Calculated properties

DFT-r2SCAN gives Mg on Ga's site with added H near the interface of SiO2 on the polar faces of GaN (3.5 Å into the GaN from interface 1, the Ga face, (0001), of GaN against SiO2) (remark: one site in one model; not checked against measurements) an energy cost of removing the bound H as a free atom with the Fermi energy at the valence band edge E<sub>v</sub> of GaN of 3.42 eV, a binding energy relative to an isolated H atom with the Fermi level at midgap of GaN (positive = bound) of 2.24 eV and an E<sub>b</sub> vs. free H atom (E<sub>F</sub> = E<sub>c</sub> of GaN, > 0 if bound) of 1.06 eV.